Computed values

[r2SCAN+rVV10 on rev-vdW-DF2 geometries] pristine (-111) facet of monoclinic-phase HfO2, ordered monolayer of the thiol C6H5F9S (R-SH → RS* + H*, R = 1H,1H,2H,2H-perfluorohexyl, H* on a surface anion), grafting density 2.29 molecules/nm², 1 per simulation cell (remark: this kind of calculation missed its lab check; such changes were mostly too negative): surface-dipole contribution to the work function change on coating (vacuum-level step, no band bending) = -0.49 eV
[BEEF-vdW on rev-vdW-DF2 geometries] clean Co(0001), ordered monolayer of the thiol C8H18S (R-SH → RS* + ½ H2, R = octyl), grafting density 5.44 molecules/nm², 2 per simulation cell (remark: this kind of calculation missed its lab check; such changes were mostly too negative): work function change upon coating = -1.52 eV
[rev-vdW-DF2] clean W(110), ordered monolayer of the phosphonic acid C6H7O3P (R-PO(OH)2 → RPO3* + H2, R = phenyl), grafting density 4.72 molecules/nm², 2 per simulation cell (remark: this kind of calculation missed its lab check; such changes were mostly too negative): work function change upon coating = -1.80 eV
[optB88-vdW on rev-vdW-DF2 geometries] bare (101) surface of anatase TiO2, ordered monolayer of the thiol C11H24OS (R-SH → RS* + H*, R = 11-hydroxyundecyl, H* on a surface anion), grafting density 2.58 molecules/nm², 1 per simulation cell (remark: this kind of calculation missed its lab check; such changes were mostly too negative; protons moved, so the layer isn't quite the equation's product): surface-dipole contribution to the work function change on coating (vacuum-level step, no band bending) = -1.66 eV
[rev-vdW-DF2] clean Ni(111), ordered monolayer of the thiol C2H6S (R-SH → RS* + ½ H2, R = ethyl), grafting density 3.85 molecules/nm², 1 per simulation cell (remark: this kind of calculation missed its lab check; such changes were mostly too negative): work function change upon coating = -1.95 eV
[r2SCAN+rVV10 on rev-vdW-DF2 geometries] β-Si3N4(0001) with 6.0 OH and 6.0 NH per nm², ordered monolayer of the aminosilane C22H49NSi (O-H* + R-SiMe2(NMe2) → O-SiMe2R* + HNMe2, R = octadecyl), 2 molecules per nm², 1 per cell (remark: this kind of calculation missed its lab check; such changes were mostly too negative): surface-dipole contribution to the work function change on coating (vacuum-level step, no band bending) = -1.05 eV
[rev-vdW-DF2] clean Mo(110), ordered monolayer of the amine C10H6F17N (R-NH2 → RNH2*, R = 1H,1H,2H,2H-perfluorodecyl), grafting density 3.58 molecules/nm², 1 per simulation cell (remark: this kind of calculation missed its lab check; such changes were mostly too negative): work function change upon coating = -1.17 eV
[rev-vdW-DF2] bare monoclinic WO3(001), ordered monolayer of the thiol C11H22S (R-SH → RS* + H*, R = undec-10-enyl, H* on a surface anion), 3.69 molecules per nm², 2 per cell (remark: this kind of calculation missed its lab check; such changes were mostly too negative; protons moved, so the layer isn't quite the equation's product): surface-dipole contribution to the work function change on coating (vacuum-level step, no band bending) = -1.71 eV
[BEEF-vdW on rev-vdW-DF2 geometries] H-terminated Si(111) (one H per surface Si atom), ordered monolayer of the alkyne C20H38 (Si-H* + R-C≡CH → Si-CH=CHR*, R = octadecyl), grafting density 3.13 molecules/nm², 2 per simulation cell (remark: this kind of calculation missed its lab check; such changes were mostly too negative): surface-dipole contribution to the work function change on coating (vacuum-level step, no band bending) = -0.86 eV
[BEEF-vdW on rev-vdW-DF2 geometries] pristine (-111) facet of monoclinic-phase ZrO2, ordered monolayer of the carboxylic acid C3H6O2 (R-COOH → RCOO* + H*, R = ethyl, H* on a surface anion), grafting density 4.51 molecules/nm², 2 per simulation cell (remark: this kind of calculation missed its lab check; such changes were mostly too negative): surface-dipole contribution to the work function change on coating (vacuum-level step, no band bending) = -0.79 eV
[r2SCAN+rVV10 on rev-vdW-DF2 geometries] bare Cu2O(111), ordered monolayer of the carboxylic acid C12H24O3 (R-COOH → RCOO* + H*, R = 11-hydroxyundecyl, H* on a surface anion), 3.23 molecules per nm², 1 per cell (remark: this kind of calculation missed its lab check; such changes were mostly too negative; a non-stoichiometric surface may be more stable; protons moved, so the layer isn't quite the equation's product; includes a rearrangement of the surface): surface-dipole contribution to the work function change on coating (vacuum-level step, no band bending) = -1.18 eV
[BEEF-vdW on rev-vdW-DF2 geometries] clean Cu(111), ordered monolayer of the thiol C8H18S (R-SH → RS* + ½ H2, R = octyl), grafting density 5.21 molecules/nm², 2 per simulation cell (remark: this kind of calculation missed its lab check; without the metal adatoms that real thiolates bind; such changes were mostly too negative): work function change upon coating = -1.22 eV
[optB88-vdW on rev-vdW-DF2 geometries] α-cristobalite SiO2(101) (4.9 single silanols/nm²), ordered monolayer of the silanetriol C12H25F3O3Si (O-H* + R-Si(OH)3 → O-Si(OH)2R* + H2O, R = 12,12,12-trifluorododecyl), grafting density 4.9 molecules/nm², 2 per simulation cell (remark: this kind of calculation missed its lab check; such changes were mostly too negative; the silanes aren't cross-linked): surface-dipole contribution to the work function change on coating (vacuum-level step, no band bending) = 2.10 eV
[r2SCAN+rVV10 on rev-vdW-DF2 geometries] clean Au(111), ordered monolayer of the carboxylic acid C9H18O2 (R-COOH → RCOO* + ½ H2, R = octyl), grafting density 5.49 molecules/nm², 2 per simulation cell (remark: this kind of calculation missed its lab check; such changes were mostly too negative; without the herringbone reconstruction): work function change upon coating = -0.87 eV
[optB88-vdW on rev-vdW-DF2 geometries] bare Ru(0001), ordered monolayer of the thiol C4H10S (R-SH → RS* + ½ H2, R = butyl), 4.54 molecules per nm², 2 per cell (remark: this kind of calculation missed its lab check; such changes were mostly too negative; noisy by about 0.05 eV): work function change upon coating = -2.29 eV
[rev-vdW-DF2] clean TiN(100), ordered monolayer of the alkyne C14H26 (R-C≡CH → RCC* + ½ H2, R = dodecyl), grafting density 3.74 molecules/nm², 1 per simulation cell (remark: this kind of calculation missed its lab check; such changes were mostly too negative): work function change upon coating = 0.68 eV
[rev-vdW-DF2] bare Rh(111), ordered monolayer of the thiol C8H18S (R-SH → RS* + ½ H2, R = octyl), 4.02 molecules per nm², 1 per cell (remark: this kind of calculation missed its lab check; such changes were mostly too negative): work function change upon coating = -1.63 eV
[rev-vdW-DF2] clean Ta(110), ordered monolayer of the thiol C2H6S (R-SH → RS* + ½ H2, R = ethyl), grafting density 3.72 molecules/nm², 2 per simulation cell (remark: this kind of calculation missed its lab check; such changes were mostly too negative): work function change upon coating = -2.12 eV
[r2SCAN+rVV10 on rev-vdW-DF2 geometries] bare Ag(111), ordered monolayer of the phosphonic acid C8H19O3P (R-PO(OH)2 → RPO3H* + ½ H2, R = octyl), 4.63 molecules per nm², 1 per cell (remark: this kind of calculation missed its lab check; such changes were mostly too negative): work function change upon coating = -0.72 eV